Formula, Symmetry, Functional, Remark, Result, observed
Cs₃Cr₂Cl₉, R3m, r2SCAN+U, the magnetic order is undecided, net spin moment 0.0 μB per atom, -
LaSmSb, I4/mmm, r2SCAN, 4f moments left out, "largest atom-resolved magnetic moment 0.12 Bohr magnetons; magnetic polarization J 0.05 T; absolute value of the spin polarization at EF 17 %; lowest energy among non-FM spin configurations, referenced to FM 5 meV per magnetic atom", -
AcSbTe, Pnma, PBE, -, average volume per atom 35 A^3/atom, -
LaSeS, C2/m, HSE06, -, calculated VBM–CBM gap 2.2 eV, -
Sc₃MnCo₄, Im-3m, r2SCAN, -, total DOS at the Fermi energy 0.49 per eV per atom, -
Pb₂InBr₅, I4/mcm, PBE, -, calculated VBM–CBM gap 2.8 eV, -
TiMnCo, Imma, PBE, -, crystal density 7.11 g/cm^3; signed distance to the hull of all other phases (positive above) 12 meV atom⁻¹; cohesive energy 5.03 eV/atom; total DOS at the Fermi energy 1.19 per eV per atom, -
AgF₄, Fdd2, r2SCAN, -, crystal density 4.56 g/cm^3; signed distance to the hull of all other phases (positive above) 57 meV atom⁻¹; cohesive energy 2.16 eV/atom, -
CsTl₂I₄, I4/mmm, r2SCAN+rVV10, -, net spin moment 0.0 μB per atom, -
Li2CdSiS4, I-4, HSE06, -, calculated direct band gap 4.48 eV; crystal density 2.81 g/cm^3; signed distance to the hull of all other phases (positive above) -22 meV atom⁻¹, "Li2CdSiS4 (orthorhombic, Pmn21): band gap = 3.76 eV, density = 2.88 g/cm³ (X-ray density)"
barium orthoarsenate, R-3m, diffusion Monte Carlo on cohesion (with LDA's fixed nodes), -, E_coh (DMC) 5.17 eV/atom, -
PdAu2Bi3, P63mc, r2SCAN, -, calculated VBM–CBM gap 0.0 eV, -
wurtz-stannite copper zinc silicon sulfide, -, HSE06, -, calculated VBM–CBM gap 2.7 eV, "optical gap = 3.25 eV (orthorhombic wurtz-stannite, optical band edge)"
HgCdSb₂, P2₁2₁2₁, r2SCAN, -, calculated direct band gap 0.49 eV, -
iron(III) phosphate-II, -, DFT (HSE06), -, HSE06 generalized Kohn–Sham gap underlying the G₀W₀ calculation 3.38 eV, -
SrMg₂N₂, P-3m1, HSE06, -, average volume per atom 14 A^3/atom, -